* OH-terminated amorphous SiO$_2$ (4.1 OH nm⁻²), C atom (in a molecule with no bond to the surface; bonded to 3 H and N; one of 4 alike) of intact adsorbed SiMe2(NMe2)2, coverage = 0.69/nm2: PBEsol ΔSCF on r2SCAN+rVV10 geometries (remark: not checked against measurements; one small patch, and a learned potential made the glass; the surface is metastable, as it has a lower form) C 1s XPS chemical shift vs. C bonded to 3 H and one N in gas-phase BDMADMS 0.31 eV